Task: estimate the LDA result for SiGe3S4 (space group Cm) (remark: doubtful: it includes the strain energy of another functional's geometry).
Answer: formation energy referenced to the Cmc21 phases of SiS and GeS 1.465 meV atom⁻¹